We ran HSE06 hybrid DFT on tin on the indium site near the interface of a-HfO2 on a-In3GaZn2O8 (a-In3GaZn2O8 side, 2.4 Å from interface 2, site with 6 O nearest neighbors) (remark: one site in one model; shallow levels aren't counted) and found that its stable charge q between the valence and conduction band edges of a-In3GaZn2O8 is 1 e.